Calculated properties

crystal & case & functional & remark & added area-specific resistance vs. the undoped boundary [fΩ m²] & RA [fΩ m²] & electron reflection coefficient R (mean) [%] & Landauer conductance per unit area [×10¹⁵ S/m²] \\
\hline
Al at the Σ5 symmetric tilt GB in bcc W with boundary plane (310) and tilt axis [001] & on W sites, solute coverage 3.15 atoms/nm² & PBEsol + spin-orbit coupling + Landauer transport & the same calculation in r2SCAN missed its lab check on pure metals' clean boundaries; may not be converged & 0.45 & 1.69 & 57.7 & 0.3411 \\
Mg at the Σ9 symmetric tilt GB in fcc Rh with boundary plane (114) and tilt axis [1$\bar{1}$0] & on Rh sites, solute coverage 3.26 atoms/nm² & PBEsol + Landauer transport & the same calculation in r2SCAN missed its lab check on pure metals' clean boundaries; may not be converged & 0.198 & 0.616 & 59.2 & 0.9608 \\
Ag-doped Σ13 (431)[$\bar{1}$11] symmetric tilt grain boundary of bcc Mo & on Mo sites, solute coverage 3.95 atoms/nm² & LAK + Landauer transport & the same calculation in r2SCAN missed its lab check on pure metals' clean boundaries; may not be converged & 0.111 & 0.973 & 52.5 & 0.5397 \\
Si at the Σ5 (210)[001] symmetric tilt grain boundary in fcc Al & substituting for Al, 5.61 solute atoms per nm² & r2SCAN + Landauer transport & this method missed its lab check on pure metals' clean boundaries; the solute changed the boundary's structure; may not be converged & -0.009 & 0.428 & 37.7 & 0.8799 \\
F at the Σ3 (111)[1-10] symmetric tilt grain boundary (coherent twin) in fcc Ir & substituting for Ir, 3.12 solute atoms per nm² & PBEsol + Landauer transport & the same calculation in r2SCAN missed its lab check on pure metals' clean boundaries; may not be converged & 0.283 & 0.380 & 42.1 & 1.107 \\
Ni-decorated (10$\bar{1}$3)[1$\bar{2}$10] symmetric tilt grain boundary in hcp Ru & on Ru sites, solute coverage 4.5 atoms/nm² & LAK + Landauer transport & the same calculation in r2SCAN missed its lab check on pure metals' clean boundaries; may not be converged & 0.103 & 0.422 & 42.7 & 1.012 \\
W_Ni at the Σ5(210)[001] STGB in NiAl (CsCl structure) & GB solute coverage = 1.36 atoms nm⁻² & PBEsol + Landauer transport & the same calculation in r2SCAN missed its lab check on pure metals' clean boundaries; may not be converged & 0.221 & 1.00 & 50.7 & 0.5046 \\
Ru substituting for Ni at the (101) twin boundary in MnP-type NiSi & 1.98 solute atoms per nm² & PBEsol + Landauer transport & the same calculation in r2SCAN missed its lab check on pure metals' clean boundaries; a lower structure may exist; the solute hardly binds there; the solute's site lies off the boundary plane; may not be converged & 0.84 & 2.44 & 60.7 & 0.2485 \\
W at the Σ7 (321)[-111] symmetric tilt grain boundary in fcc Cu & substituting for Cu, 1.05 solute atoms per nm² & r2SCAN + Landauer transport & this method missed its lab check on pure metals' clean boundaries; may not be converged & 0.247 & 0.404 & 31.6 & 0.7834 \\
titanium substituting for Al at the Σ11 (113)[1$\bar{1}$0] symmetric tilt grain boundary in L1₂ Al$_3$Sc & GB solute coverage = 1.81 atoms nm⁻² & LDA + Landauer transport & the same calculation in r2SCAN missed its lab check on pure metals' clean boundaries; the functionals differ widely on the added resistance; what a magnetic solute adds depends strongly on the functional; the functionals differ on the solute's moment; may not be converged; its magnetic state is unsure & 0.090 & 1.81 & 50.9 & 0.2818 \\
substitutional Sn on Si sites at the (113) twin boundary in C54 TiSi$_2$ & 2.79 solute atoms nm⁻², cell setting with a shortest and c longest & r2SCAN + Landauer transport & this method missed its lab check on pure metals' clean boundaries; may not be converged & 0.24 & 1.91 & 53.4 & 0.2796 \\
Co substituting for Ru at the Σ7 (321)[-111] symmetric tilt grain boundary in CsCl-type RuAl & 1.0 solute atoms per nm² & LDA + Landauer transport & the same calculation in r2SCAN missed its lab check on pure metals' clean boundaries; what a magnetic solute adds depends strongly on the functional; the functionals differ on the solute's moment; may not be converged; its magnetic state is unsure & -0.11 & 0.957 & 56.7 & 0.5924 \\
W substituting for Si at the Σ9 (221)[1$\bar{1}$0] symmetric tilt grain boundary of fluorite CoSi$_2$ & GB solute coverage = 0.79 atoms nm⁻² & r2SCAN + Landauer transport & this method missed its lab check on pure metals' clean boundaries; may not be converged & 0.6 & 2.58 & 67.7 & 0.2622 \\